RPBE run on a 5-atom Mo cluster on Ir(111), lowest form found, unreacted with the surface (remark: the same calculation in r2SCAN+rVV10 missed its lab check) finished: per-atom dissociation energy of the supported cluster into isolated adatoms = 0.30 eV, excess energy per atom relative to the bulk metal = 0.76 eV, average binding energy per atom of the supported cluster, free-atom reference (positive = bound) = 4.89 eV, splitting energy into 3-atom + 2-atom adsorbed clusters = 0.78 eV
rev-vdW-DF2 run on a 3-atom Rh cluster on α-cristobalite SiO2(101) with 4.9 single silanols per nm², lowest form found, unreacted with the surface (remark: the same calculation in r2SCAN+rVV10 missed its lab check; may include a change of the surface itself; rests on an intact structure that is metastable against reacting with the surface) finished: per-atom dissociation energy of the supported cluster into isolated adatoms = 1.39 eV, adatom detachment energy (one atom, final state an isolated adatom) = 2.56 eV
rev-vdW-DF2 run on In cluster of 2 atoms on the hydroxylated α-Al₂O₃(0001) surface, with 15.3 bridging OH per nm², putative global minimum, unreacted with the surface (remark: the same calculation in r2SCAN+rVV10 missed its lab check) finished: per-atom dissociation energy of the supported cluster into isolated adatoms = 0.30 eV, adatom detachment energy (one atom, final state an isolated adatom) = 0.61 eV, average binding energy per atom of the supported cluster, free-atom reference (positive = bound) = 1.18 eV
HSE06+D3(BJ)//r²SCAN+rVV10 run on Cu_6 cluster on monolayer MoSe₂, putative global minimum, unreacted with the surface (remark: the same calculation in r2SCAN+rVV10 missed its lab check) finished: per-atom dissociation energy of the supported cluster into isolated adatoms = 0.90 eV, average binding energy per atom of the supported cluster, free-atom reference (positive = bound) = 2.28 eV, splitting energy into 4-atom + 2-atom adsorbed clusters = 2.30 eV
rev-vdW-DF2 run on 3-atom Cu cluster on bare hexagonal La2O3(0001), putative global minimum, unreacted with the surface (remark: the same calculation in r2SCAN+rVV10 missed its lab check) finished: per-atom dissociation energy of the supported cluster into isolated adatoms = 0.96 eV, adatom detachment energy (one atom, final state an isolated adatom) = 1.18 eV, excess energy per atom relative to the bulk metal = 1.55 eV, average binding energy per atom of the supported cluster, free-atom reference (positive = bound) = 2.05 eV
rev-vdW-DF2 run on GaAs(110)-supported W_2 cluster (bare support), lowest-energy motif found, surface reactions not excluded (remark: the same calculation in r2SCAN+rVV10 missed its lab check; it reacts with the surface, and a lower structure may well be missing) finished: per-atom dissociation energy of the supported cluster into isolated adatoms = 1.52 eV, excess energy per atom relative to the bulk metal = 2.56 eV, average binding energy per atom of the supported cluster, free-atom reference (positive = bound) = 6.17 eV
GGA-PBEsol run on 5-atom W cluster on the Ru(0001) surface, putative global minimum, unreacted with the surface (remark: the same calculation in r2SCAN+rVV10 missed its lab check) finished: per-atom dissociation energy of the supported cluster into isolated adatoms = 0.16 eV, adatom detachment energy (one atom, final state an isolated adatom) = 0.56 eV, excess energy per atom relative to the bulk metal = 1.33 eV, average binding energy per atom of the supported cluster, free-atom reference (positive = bound) = 7.81 eV, splitting energy into 3-atom + 2-atom adsorbed clusters = 0.93 eV
RPBE run on ZrN(100)-supported Ag_3 cluster (bare support), putative global minimum, unreacted with the surface (remark: the same calculation in r2SCAN+rVV10 missed its lab check) finished: per-atom dissociation energy of the supported cluster into isolated adatoms = 0.00 eV, excess energy per atom relative to the bulk metal = 0.54 eV, average binding energy per atom of the supported cluster, free-atom reference (positive = bound) = 1.47 eV
r²SCAN+rVV10 run on Sb_6 on Si(111):CH₃, one CH₃ per outermost Si atom, putative global minimum, unreacted with the surface (remark: this method missed its lab check) finished: per-atom dissociation energy of the supported cluster into isolated adatoms = 2.17 eV, adatom detachment energy (one atom, final state an isolated adatom) = 2.68 eV, average binding energy per atom of the supported cluster, free-atom reference (positive = bound) = 2.32 eV, splitting energy into 4-atom + 2-atom adsorbed clusters = 1.36 eV, splitting energy into 3-atom + 3-atom adsorbed clusters = 2.75 eV
r²SCAN+rVV10 run on adsorbed Ru6 cluster on the basal plane of monolayer 1T-SnS₂, putative global minimum, unreacted with the surface (remark: this method missed its lab check; a larger cell may hold a lower, longer shape; rests on an intact structure that is metastable against reacting with the surface) finished: per-atom dissociation energy of the supported cluster into isolated adatoms = -0.08 eV, adatom detachment energy (one atom, final state an isolated adatom) = 0.16 eV, excess energy per atom relative to the bulk metal = 1.95 eV, average binding energy per atom of the supported cluster, free-atom reference (positive = bound) = 4.72 eV
GGA-PBEsol run on a 2-atom Cu cluster on Rh(111), lowest form found, unreacted with the surface (remark: the same calculation in r2SCAN+rVV10 missed its lab check) finished: per-atom dissociation energy of the supported cluster into isolated adatoms = 0.13 eV, adatom detachment energy (one atom, final state an isolated adatom) = 0.26 eV, excess energy per atom relative to the bulk metal = 0.52 eV, average binding energy per atom of the supported cluster, free-atom reference (positive = bound) = 3.56 eV
RPBE run on a 5-atom Al cluster on θ-TaN(0001), with a full layer of NH in the places of the next N, lowest form found, unreacted with the surface (remark: the same calculation in r2SCAN+rVV10 missed its lab check; an idealized termination) finished: per-atom dissociation energy of the supported cluster into isolated adatoms = -0.35 eV, excess energy per atom relative to the bulk metal = 0.55 eV, average binding energy per atom of the supported cluster, free-atom reference (positive = bound) = 2.61 eV, splitting energy into 3-atom + 2-atom adsorbed clusters = -0.01 eV